Computed values

TaNbCr4 (P63mc) / PBE (remark: doubtful: it includes the strain energy of another functional's geometry) / TaCr2–NbCr2 mixing energy (P63/mmc endmembers as reference): 1.217 meV per atom